DFT results

* Sn4AuPd2 (C2/m): r2SCAN unscreened Drude plasma frequency ħω_p 6.07 eV, unscreened plasma energy (minimum over polarisation directions) 4.68 eV, energy of the lowest plasmon mode 13.53 eV, localized surface plasmon resonance quality factor −ε1/ε2 at 633 nm 0.53, solar absorptance αs (opaque) 29 %, daylight transmission at 10 nm thickness 19 %
* GaAu2CaGe (P4/nmm): r2SCAN unscreened Drude plasma frequency ħω_p 5.72 eV, energy of the lowest plasmon mode 12.86 eV, localized surface plasmon resonance quality factor −ε1/ε2 at 633 nm 0.27, solar absorptance αs (opaque) 35 %, daylight transmission at 10 nm thickness 33 %, energy width ΔE of the hyperbolic window 0.00 eV